Calculated properties

H₂LiMg in P4/mmm, on the lattice of LiZnH2 by r2SCAN meta-GGA => DOS within ~0.2 eV of EF 0.184 states/eV per atom, Fermi-surface average of vF 6.977 10⁵ m/s
MgO₈Zn₇ in Pm by r²SCAN+D3(BJ) => conduction-band effective mass 0.21 m₀